Simulation summary

| formula | case | method | remark | initial-state E_B(defective) − E_B(pristine) for B 1s, averaged over 11 atoms 3.4 Å from the defect center [eV] |
|---|---|---|---|---|
| c-BAs | Cu on B's site, charge -2 | r2SCAN meta-GGA | such values missed their lab check, which had only other elements; one k-point can split like atoms by about 0.3 eV | -0.88 |